{"compound": "Au2HfTi", "space_group": "C2/m", "method": "MACE-MPA-0 (machine-learned potential)", "transverse acoustic velocity vT in polycrystalline form [km/s]": 1.376, "Debye temperature from elastic constants [K]": 175.7}
{"compound": "PbPt12Sn3", "space_group": "Im-3m", "method": "PET-OMAD-S (machine-learned potential)", "transverse acoustic velocity vT in polycrystalline form [km/s]": 1.742, "Debye temperature from elastic constants [K]": 230.9}
{"compound": "BiNb4Sb3Zr4", "space_group": "Amm2", "method": "r²SCAN", "transverse acoustic velocity vT in polycrystalline form [km/s]": 2.170, "Debye temperature from elastic constants [K]": 261.5}
{"compound": "AgCaInMgSe4", "space_group": "I-4", "method": "r²SCAN", "transverse acoustic velocity vT in polycrystalline form [km/s]": 1.507, "Debye temperature from elastic constants [K]": 164.8}